First-principles data

- Cu1 Hf1 Pd1 Pt1(100) slab (I-4m2), 4.0 Å thin film: r²SCAN+SOC electron work function 4.49 eV
- Ge2 Pd1 Y1(001) slab (Cmcm), 4.3 Å thin film: DFT-r2SCAN electron work function 4.33 eV
- iron diboride (FeB2) (P6_3/mmc), (10-10) face, 9.6 Å thin film: optPBE-vdW electron work function 4.78 eV
- Ca1 In2 Pd4(100) slab (P4_2/mnm), 11.7 Å thin film: TASK electron work function 3.07 eV